gas-phase DEA reaction e⁻ + TeS → Te + S⁻ by CCSD(T)//ωB97X-D3(BJ) (remark: not checked against measurements) → reaction threshold energy from thermochemistry at 0 K 1.10 eV
a-In–Ga–Zn–O with cation ratio In:Ga:Zn = 1:1:4, In atom (neighbours O at 2.01, 2.08, 2.10 and 2.24 Å; nearest metal Zn at 3.12 Å; 2.66 Å from the defect) at an O vacancy (charge +2; the missing O was bonded to 1 In, 1 Ga and 2 Zn; nearest metals Ga at 2.0 Å, Zn at 2.1 Å, Zn at 2.6 Å, In at 2.7 Å and Zn at 3.2 Å) by r2SCAN (remark: not checked against measurements; a learned potential made the glass; includes a lasting rearrangement of the glass; without the cell's charged background, about 0.2 eV higher per unit of positive charge; with the core hole its sign may differ) → initial-state In 1s core-level shift (CLS) from the mean In binding energy in the defect-free film 0.45 eV, In 1s binding energy shift in the initial-state approximation, relative to the same atom without the defect 0.69 eV
Cu(111) (clean surface), methoxo(methyl)bis(methylcyclopentadienyl)hafnium adsorbed on a full inhibitor layer of acetic acid (bound by AcOH → C2H3O2* + ½ H2; 6.7 per nm²), less one molecule per cell,, A = 1.48 nm² per cell by rev-vdW-DF2//r2SCAN+rVV10 (remark: not checked against measurements; the inhibitors move aside, over an unknown barrier) → molecular adsorption energy (negative if bound) -0.58 eV
amorphous Al$_{2}$O$_{3}$ with 7.2×10¹⁴ OH/cm², reaction O-[C3H9Si]* + AlMe3 → O-AlMe2* + [C3H9Si]Me (AlMe3 = trimethylaluminium) at a full inhibitor layer of (dimethylamino)trimethylsilane (bound by SiMe3(NMe2) + H* → SiC3H9* + C2H7N; 2.7 per nm²), lateral cell area 1.11 nm², under 10 Pa of gas by transition-state theory on rev-vdW-DF2//r2SCAN+rVV10 (remark: not checked against measurements; one patch of a glass that a learned potential made; the slab has a lower form; with estimated vibrations) → log10 of the first-order rate constant for reaction of the adsorbed species, in s⁻¹, at 250 °C -0.3
amorphous In-Ga-Zn oxide (In:Ga:Zn = 4:1:1), O atom (neighbours Ga at 1.87 Å (which has 5 O), In at 2.10 Å (6 O), In at 2.10 Å (5 O); 2.39 Å from the defect) at an O vacancy (charge +2; the missing O was bonded to 3 In and 1 Zn; nearest metals In at 2.4 Å, In at 2.4 Å, In at 2.5 Å, Zn at 2.5 Å and Zn at 3.2 Å) by LAK ΔSCF on r2SCAN geometries (remark: not checked against measurements; a learned potential made the glass; without the cell's charged background, about 0.2 eV higher per unit of positive charge) → ΔBE(O 1s) relative to the O mean in the defect-free film 0.63 eV
5-atom Cu cluster on Si(100)-(2×1):H with one H on each dimer atom, most stable of the structures adsorbed flat by r2SCAN+rVV10 → min. d(Cu–Cu), intracluster 2.35 Å, minimum distance to surface H atoms 1.66 Å, net Bader charge of the cluster 0.02 e, net spin magnetization of the cluster by Hirshfeld partitioning 0.2 μ_B, cluster–support adhesion energy, E$_{adh}$ (gas-phase cluster fixed in the adsorbed geometry as reference, positive for binding) 5.23 eV
Sc-substituted AlN in the layered hexagonal phase, kept flat, with Sc at 33.3% cation-site occupancy, on a wurtzite-phase (0001) template at +2% epitaxial strain, single quasirandom Al$_{32}$Sc$_{16}$N$_{48}$ supercell by HSE06 on r2SCAN+rVV10 geometries (remark: not checked against measurements) → energy relative to the wurtzite film 112.2 meV per formula unit
monolayer of MoS2, then modified (added O: 5.7 per nm²), recoil ejection of MoO6S from the surface, kick along the outward normal to the group MoO6S as a whole, which has 1 Mo-O bond to the surface and whose Mo lies 2.66 Å below the highest atom, 1.40 nm² cell at 0 K, one trajectory after a recoil of 2.389 eV by r2SCAN molecular dynamics (remark: may be off, as the trajectory didn't conserve energy well) → normal translational energy of MoO$_{6}$S at t = 38.04 fs 1.62 eV, normal translational energy of MoO$_{6}$S at t = 92.04 fs 0.68 eV, normal translational energy of MoO$_{6}$S at t = 170.04 fs 0.38 eV
bare CoSi2(111), ending in a Si-Co-Si trilayer, surface Co atom (bonded to 7 Si, and to Mo of the adsorbate; 0.2 Å below the adsorbate-free surface's top heavy atom) beside reacted MoF6 (split into F4Mo (on Co and Si) and 2 × F (on Si)), coverage 0.91 per nm² by RPBE ΔSCF on r2SCAN+rVV10 geometries (remark: its lab check passed, but had no case like this; other products may be lower) → Co 2p3/2 core-level shift with respect to the substrate line 0.51 eV
gas-phase reaction CH3CH(CH3)NCHCH3 → CH3CHCH2 + CH3CHNH by CCSD(T)//PBE0-D3(BJ) (remark: not checked against measurements) → enthalpy of reaction at 298 K 89.0 kJ/mol
isolated neutral S–Te atom pair, lowest state found, referenced to the free atoms by scalar-relativistic LDA (remark: not checked against measurements) → V(r = 1.3 Å) 40.61 eV, V(r = 1.4 Å) 25.06 eV, V(r = 1.5 Å) 14.28 eV, V(r = 1.6 Å) 6.965 eV, V(r = 1.8 Å) -1.016 eV, V(r = 2 Å) -4.079 eV
the reaction Ta(CO)4* → Ta(CO)3* + CO* on Al-terminated Al3Ta(110) by RPBE//rev-vdW-DF2 (remark: this method puts whole depositions too far uphill) → energy of reaction with all species adsorbed separately -0.08 eV
rhombohedral ZnInGaO$_{4}$ (R3m, No. 160), substitutional Au on the In site (AuIn), ordered model, q = +2 by r2SCAN → Au displacement from the ideal lattice site 0.03 Å
gas-phase reaction Ga(Me-amd) + H2O → Ga(OH) + HMe-amd, Me-amd: N,N'-dimethylacetamidinato by ωB97M-V//PBE0-D3(BJ) (remark: not checked against measurements; the saddle lies below the separated products; the reactants first form a complex; the barrier from the reactants' complex may be much higher) → one-step enthalpic barrier at 298 K, measured from the isolated reactants -21.5 kJ/mol, Gibbs free energy of activation at 298 K and 1 bar (one step, relative to separated reactants) 28 kJ/mol, Gibbs free energy of activation at 500 K and 1 bar (one step, relative to separated reactants) 61 kJ/mol, Gibbs free energy of activation at 700 K and 1 bar (one step, relative to separated reactants) 93 kJ/mol
tetragonal Zn$_{2}$SnO$_{4}$ (P4$_{1}$22, No. 91), substitutional Sb on the Zn site (SbZn), at the 4c position, 4 × O at ⟨d⟩ = 1.99 Å, Δμ = 0 for every species exchanged, relative to its elemental phase by r2SCAN with HSE06 band edges (remark: an unsure finite-size correction; not checked against measurements) → formation energy ΔE$_{f}$ with the Fermi level at the center of the bandgap 1.12 eV, defect charge state q (E$_{F}$ at midgap) 3 e
[TeOF$_{3}$(OH)$_{2}$]⁻ dissolved in water, S = 0 state in an octahedral environment by ωB97M-V/SMD//B3LYP-D4 with no outer waters → WBI_min(Te–F) 0.43, largest WBI among the Te–F bonds 0.45, Te–oxo bond order (Wiberg) 1.02, smallest WBI between Te and coordinated OH⁻ 0.62, WBI_max(Te–OH) 0.63
aqueous conversion of [Ni(C5H7NO4)(H2O)3] (octahedral, triplet, ligand bound by 1 amine N and 2 carboxyl O) to [Ni(C5H7NO4)(H2O)4] (octahedral, triplet, ligand bound by 1 amine N and 1 carboxyl O), balanced by liquid water; ligand, in any protonation state: L-glutamate by ωB97M-V/SMD//B3LYP-D4 with no outer waters (remark: not checked against measurements) → ΔG° at 25 °C 29.6 kJ/mol
the reaction CHCHCHCC* → CHCHCH* + C2* on Ni-terminated δ-Ni2Si(100) (axes b < a < c) by RPBE//rev-vdW-DF2 → barrier height from the adsorbed reactant to the transition state 1.22 eV
Si substituting for Ru at the coincidence interface of RuAl(110) with Ta-terminated WC-type TaN(0001), one solute atom per 1.51 nm², matched at 6:10 surface cells, rotated by 24.7°, TaN strained by 1.6% and -0.5% by r2SCAN (remark: not checked against measurements; an idealized interface, with no sites tried inside the TaN; a lower, rearranged form isn't counted; the host has moments that may be an artifact; the conductor would break within itself first) → free-surface segregation energy from a substitutional site in bulk RuAl (negative if bound), solute on the RuAl fracture surface -1.60 eV
BF3 adsorbed on a free monolayer of h-BN, coverage 0.74 per nm², intact by r2SCAN+rVV10 (remark: not checked against measurements) → adsorption energy, defined as E(adsorbate/surface) − E(surface) − E(free adsorbate) -0.28 eV
the reaction TiCp(NH)Cl3* → TiCp(NH)Cl2* + Cl* on N/Ti-terminated TiN(100) by harmonic transition-state theory on optB88-vdW//rev-vdW-DF2 (remark: the same calculation in rev-vdW-DF2 missed its lab check on barriers) → base-10 logarithm of the forward reaction rate constant in s⁻¹ at 200 °C 7.9, base-10 logarithm of the forward reaction rate constant in s⁻¹ at 300 °C 8.8, base-10 logarithm of the forward reaction rate constant in s⁻¹ at 400 °C 9.5, log10 of the reverse reaction rate per site in s⁻¹ at unit coverages and 300 °C 8.8
gaseous Al(OEt)3, name: triethoxoaluminium by ωB97M-V//ωB97X-D3(BJ) → O 2p contribution to the orbital from which the electron is removed in vertical ionisation 73 %, C 2p contribution to the orbital from which the electron is removed in vertical ionisation 15 %, H 1s contribution to the orbital from which the electron is removed in vertical ionisation 9 %, r.m.s. radius of the orbital that loses an electron on vertical ionisation 2.2 Å
reaction Ir(cod)* + O* → Ir* + cyclo[CH(O)CH2CH2CHCHCH2CH2CH]* on Ir(211), cod: 1,5-cyclooctadiene by harmonic transition-state theory on optB88-vdW//rev-vdW-DF2 (remark: the same calculation in rev-vdW-DF2 missed its lab check on barriers; a much lower path may exist; only an estimate, as no saddle converged; further bonds break past the saddle) → log₁₀(k$_{1}$/s⁻¹), forward step, per site with θ = 1 for each adsorbed reactant, T = 200 °C -23.3, log₁₀(k$_{1}$/s⁻¹), forward step, per site with θ = 1 for each adsorbed reactant, T = 300 °C -17.0, log₁₀(k$_{1}$/s⁻¹), forward step, per site with θ = 1 for each adsorbed reactant, T = 400 °C -12.5, log10 of the reverse reaction rate per site in s⁻¹ at unit coverages and 300 °C -6.2
gaseous MoF5(OH), name: pentafluoro(hydroxo)molybdenum by ωB97X-D3(BJ) → shortest distance from the central molybdenum atom to a ligand fluorine atom 1.830 Å, center-to-ligand d$_{max}$(Mo–F) 1.845 Å, Mo–O distance 1.819 Å, F-Mo-F bond angle (min.) 85 degrees, maximum bond angle θ(F-Mo-F) 179 degrees, narrowest F–Mo–O angle 85 degrees